First-principles data

Formula & Space group & System & Functional & Remark & Result \\
\hline
α-quartz SiO2 (0001) carrying 9.7 F/nm² and an adsorbed HF coverage of 4.2 per nm² & - & 1.44 nm² cell & RPBE//r2SCAN+rVV10 & a rebuilt layer, which a real surface needn't reach & vacuum level offset between the modified and unmodified surfaces (modified minus unmodified), referenced to the bulk-like region of the slab 0.07 eV \\
interstitially incorporated K in amorphous TaB2 & - & relaxed from the largest voids, mean over sites & r²SCAN & not checked against measurements; a learned potential made the glass & incorporation energy with respect to bulk K 5.22 eV \\
freestanding (100)-oriented rutile GeO2 (P42/mnm) film 6 cation layers thick & - & 2×2 cell, with 3 HF taken up on each face per 51 Å² cell & r2SCAN+rVV10 & not checked against measurements; sensitive to the arrangement of H & mean bond length of F bound to 1 cation (at the face with the higher vacuum level) 1.78 Å; mean Bader charge of F bound to 1 cation (at the face with the higher vacuum level) -0.74 e; average M–O_2c bond length at the higher-vacuum-level surface 1.79 Å; avg. O Bader charge (bound to 2 cations, higher-E_vac face) -1.16 e; average M–O_3c bond length at the higher-vacuum-level surface 1.89 Å; avg. O Bader charge (bound to 3 cations, higher-E_vac face) -1.29 e \\
initially bare rutile SnO2(110), after replacing 1.6 O per nm² by 2 Br each & - & reaction O(surface) + 2 HBr(g) → 2 Br(surface) + H2O(g), 1.29 nm² cell & rev-vdW-DF2//r2SCAN+rVV10 & not checked against measurements; sensitive to the slab's thickness & mean energy of reaction for building up this coverage from zero -2.24 eV; average ΔE of reaction over the coverage range from 0.8 per nm² to the present coverage -2.26 eV \\
ZnO & - & V_Zn-N_O complex, net spin 1 μB at charge +2 and 2 μB at charge +1 & DD-r2SCAN & one charge is never the lowest (negative U); the same atoms are lower as another defect; it has rearranged away from the named sites; from an extrapolated curve; such values missed their lab check & relaxation energy in charge state +2, from the equilibrium geometry of charge state +1 2.83 eV; relaxation energy in charge state +1, from the equilibrium geometry of charge state +2 3.85 eV \\
amorphous SiOₓ with x = 1.5 (modelled as Si44O66) & - & reaction Si-Si + H2 → Si-H + H-Si of one molecule with one Si-Si bond, at one 2.41 Å bond picked as typical, with the attacked Si bonded to 4 Si, and the leaving Si to 2 O and 2 Si at angles of 102°, 110° and 118° to the bond, with the molecule beside it, before it reacts & r2SCAN+rVV10 & the glass is a bond-switching model & Si–Si distance between the attacked center and the leaving atom 2.40 Å; Si···H separation of the attacked centre and the guest molecule's attacking atom 4.23 Å; H–H separation between the attacking and transferring atoms of the molecule 0.75 Å; internuclear distance r from the migrating H to the leaving-group Si 4.79 Å \\
NiCl2 adsorbed on Al-terminated NiAl(100) & - & - & detailed balance with unit sticking on rev-vdW-DF2 & this method missed its lab check on binding energies & log₁₀ of the desorption rate coefficient in s⁻¹ at 200 °C -41.1; log₁₀ of the desorption rate coefficient in s⁻¹ at 300 °C -30.9; log₁₀ of the desorption rate coefficient in s⁻¹ at 400 °C -23.8 \\
2H-MoS2 & - & Nb_Mo-N_S complex, 2H polytype, at the measured lattice, charge 0 & r²SCAN & - & Mo Bader charge (mean of 2 atoms, 2.4 Å from defect centre) 1.40 e; net atomic charge from Bader analysis for one S atom 2.4 Å from the center of the defect -0.67 e; S Bader charge (mean of 2 atoms, 2.7 Å from defect centre) -0.70 e; S Bader charge (mean of 2 atoms, 3.2 Å from defect centre) -0.70 e; Mo Bader charge (mean of 2 atoms, 3.4 Å from defect centre) 1.25 e; S Bader charge (mean of 2 atoms, 3.4 Å from defect centre) -0.64 e \\
beta-Ga2O3 & - & V_Ga-Ca_Ga complex, charge -1, spin 1/2, on the Ga site with 4 O at a mean 1.84 Å and the Ga site with 6 O at a mean 2.00 Å, about C1 symmetry, nucleus: Ca with 7 O at 2.16 to 2.83 Å, part of the defect, 2.37 Å from the atom with the most spin & r2SCAN on HSE06 geometries & - & eQV_zz/h for ⁴³Ca -4.68 MHz; integrated spin magnetization in the atom's Voronoi volume 0.001 electrons \\
an O vacancy near the interface of amorphous HfO2 on amorphous SiO2 (model 2) & - & 1.8 Å into the amorphous HfO2 from interface 1, total charge 0, reaction: among the atoms of the O vacancy + H2, a step that breaks Hf-O, Hf-O, Hf-H, Hf-H, Hf-O and Hf-O and forms Hf-H, Hf-H, Hf-O and Hf-H & RPBE & one path at one site in one model; a more direct path may be much lower; not checked against measurements & energy of the transition state with respect to the neutral site plus free H2 -0.03 eV \\
Ir(acac)3 on the Al-covered Ir(111) surface (Al coverage 11.2 nm⁻²) & - & 1.61 nm² cell, acac: acetylacetonate & r2SCAN+rVV10//rev-vdW-DF2 & the same calculation in rev-vdW-DF2 missed its lab check on clean surfaces; the surface itself rearranges; the layer rearranges into a higher form than its reference, and a lower one may exist; the search may have missed a lower arrangement of the layer & energy of adsorption (negative = exothermic) -4.20 eV; change in adsorbate binding energy from the clean surface (positive = weakened, negative = strengthened) -1.14 eV \\
product complex (PC) for the ligand exchange TiH2Cl2(g) + SiH4(g) → TiH3Cl(g) + SiH3Cl(g) & - & singlet & PW6B95-D3(BJ)//ωB97X-D3(BJ) & not checked against measurements & H − H(separated reactants) at 298 K 75.6 kJ/mol \\
initially unterminated α-Al2O3(0001) carrying O-to-2 Cl replacements at 2.9 per nm² & - & recoil ejection of AlCl from the surface, kick along the outward normal to the group fragment of 1 Al and 1 Cl as a whole with ligands that it shared with its neighbours, which has 3 Al-O and 1 Cl-Al bonds to the surface and whose Al lies 2.31 Å below the highest atom, 1.37 nm² cell at 0 K & r2SCAN molecular dynamics & not checked against measurements; it's so stretched that it may come apart & outward kinetic energy left to the fragment of 1 Al and 1 Cl once it has escaped (estimated after a recoil of 22.56 eV) 4.34 eV \\
H3O⁺-mediated Si–Ge bond hydrolysis in Si(GeH3)2(OH)–GeH3 (SiGe cluster model) in aqueous solution & - & 3 further explicit waters, etchant at 1 mol/L, direct path with no adduct & ωB97M-V/C-PCM//B3LYP-D4 & this method missed its lab check; probably too high, as the hydronium must stay beside the bond; ωB97M-V's barriers for Ge and SiGe are far above those from measured etch rates & Gibbs free energy barrier at 25 °C (largest rise from the reactants or any preceding minimum) 165.8 kJ/mol; log10 of the reaction rate per bond in 1/s from the Eyring equation at 25 °C with 1 M etchant -16.3 \\
zircon-type ZrSiO4 & - & Y_Zr-Y_Zr complex, charge -1, spin 1/2, about Cs symmetry & DD-PBE0 on HSE06 geometries & - & summed spin population Σρ(O) 1.03 electrons; summed spin population Σρ(Si) -0.01 electrons; summed spin population Σρ(Y) -0.01 electrons; summed spin population Σρ(Zr) 0.00 electrons \\
Mg3CdTe4 & P-43m & Hf on Cd's site, an ordered alloy, with the pure elements as reservoirs & rev-vdW-DF2 with HSE06 band edges & not checked against measurements & formation energy (EF = Eg/2) 1.07 eV; stable charge state q at midgap EF 2 e \\